Computed values

With r²SCAN, we obtain for Cu2 Ni3 Si2 (R-3m) a density of states at the Fermi level of 0.34 per eV per atom. Calculations on Ca1 Ir1 O5 Zn1 (C2/c) with r²SCAN yield a mean Ir spin moment together with the spin it induces in its surroundings of 2.72 Bohr magnetons. With HSE06, we obtain for As2 K4 Se5 (P2$_{1}$/c) a calculated bandgap of 2.06 eV. Calculations on LaIrZn (Pnma) with r²SCAN yield a density of states at the Fermi level of 0.46 per eV per atom.